Computed values

r2SCAN+rVV10 run on bare α-Al2O3(0001), Cl atom (in Cl3Si; bonded to Si) of the adsorbed product of the step SiCl3* → SiCl2* + Cl* (earlier: Si2Cl6 dissociates at its bond to SiCl3; SiCl3 = trichlorosilyl), coverage 0.73 per nm² (remark: the product may have lower forms) finished: bond length Cl-Si = 2.09 Å, height above the adsorbate-free surface's top heavy atom = 4.8 Å
r2SCAN+rVV10 run on Ir(111) with one fcc-bound O atom per four top-layer Ir atoms (2×2 periodicity), Cl atom (bonded to Si) of intact adsorbed SiMe2Cl2, areal coverage of 0.98 per square nanometer (remark: at best metastable, as a reacted form is lower) finished: bond length Cl-Si = 2.06 Å, height above the adsorbate-free surface's top heavy atom = 4.5 Å